PBEsol on HSE06 geometries predicts that a Be–Be defect pair (Be_Ga–Be_Ga) in wurtzite gallium(III) nitride [P63mc, No. 186] (charge -1, spin 1/2, about Cs symmetry, nucleus: Be with 3 N at 1.70 to 1.72 Å, part of the defect, 2.71 Å from the atom with the most spin) has an A_iso(⁹Be) of 0.10 MHz, a dipolar hyperfine coupling constant T of ⁹Be (A∥ = a_iso + 2T) of -0.47 MHz, a ⁹Be nuclear quadrupolar coupling constant C_Q of 2.00 MHz and a Voronoi spin population of the atom of 0.011 electrons.